With DFT (r2SCAN), we obtain for Ge13Si18P [Pm] a mean Bader charge (Ge) of -0.20 e, a mean Bader charge (Si) of 0.22 e and a mean Bader charge (P) of -1.36 e. Calculations on Rb2OsBr6 [I4/mmm, #139] with r²SCAN+rVV10 yield a mean Bader charge (Rb) of 0.86 e, a mean Bader charge (Os) of 1.14 e and a mean Bader charge (Br) of -0.48 e. With DFT (r2SCAN), we obtain for PtIn6Ge2O9 [Fm-3m, #225] a mean Bader charge (Pt) of -1.36 e, a mean Bader charge (In) of 1.40 e, a mean Bader charge (Ge) of 2.44 e and a mean Bader charge (O) of -1.32 e. Calculations on LaPdSiN [P4/nmm] with DFT (r2SCAN) yield a mean Bader charge (La) of 1.74 e, a mean Bader charge (Pd) of -0.79 e, a mean Bader charge (Si) of 1.13 e and a mean Bader charge (N) of -2.08 e. Calculations on CsRb2GdF6 [C2/m, #12] with DFT (r2SCAN) yield a mean Bader charge (Cs) of 0.92 e, a mean Bader charge (Rb) of 0.91 e, a mean Bader charge (Gd) of 2.30 e and a mean Bader charge (F) of -0.84 e. Calculations on Y2GeSi [Pmc2_1, #26] with DFT (r2SCAN) yield a mean Bader charge (Y) of 1.51 e, a mean Bader charge (Ge) of -1.55 e and a mean Bader charge (Si) of -1.47 e. Calculations on BaAuSn3 [I4mm, #107] with DFT (r2SCAN) yield a mean Bader charge (Ba) of 1.31 e, a mean Bader charge (Au) of -1.04 e and a mean Bader charge (Sn) of -0.09 e. With r²SCAN+U, we obtain for Ca3Mn(SO4)2(OH)6·3H2O [P6_3/mmc, #194] a mean Bader charge (Ca) of 1.68 e, a mean Bader charge (Mn) of 2.05 e, a mean Bader charge (H) of 0.62 e, a mean Bader charge (S) of 4.11 e and a mean Bader charge (O) of -1.34 e.